First-principles data

| crystal | space group | system | theory | result |
|---|---|---|---|---|
| PdCo2Si2 | P4/mbm | - | MACE-MPA-0 (machine-learned potential) | volume 11.7 Å³ per atom |
| Ni4Ir3 | C2/m | - | PBEsol | density of states within about 0.2 eV of the Fermi level 1.307 states/eV per atom |
| C10H4Bi2S2 | P21/c | +2% biaxial strain in the (001) plane, other dimensions held | SG4 | density of states within about 0.4 eV of the Fermi level 0.104 states/eV per atom |
| Be2BO3H | R-3c | -1.5% biaxial strain in the (0001) plane | r2SCAN+rVV10 | hole mass (harmonic mean over directions) 1.447 m_e; energy relative to the unstrained cell 6.114 meV/atom; mean in-plane stress, positive in tension -6.660 GPa |
| Al3AgCu3 | P1 | P1 order with 42% unlike pairs | PBEsol | density of states within about 0.4 eV of the Fermi level 0.287 states/eV per atom; energy relative to the P1 order with 50% unlike pairs 1.742 meV/atom |
| MnZn12 | Im-3 | - | PBEsol | bulk modulus 88 GPa |
| Zr3TiHf2Ge4 | Amm2 | - | r²SCAN | density of states within about 0.2 eV of the Fermi level 0.733 states/eV per atom |
| Co2RuV | P4/mmm | - | PBEsol+DMFT | largest lasting moment of a d shell in the paramagnet 0.226 μB; largest instantaneous moment of a d shell 1.829 μB; mass enhancement of the quasiparticles 1.395 |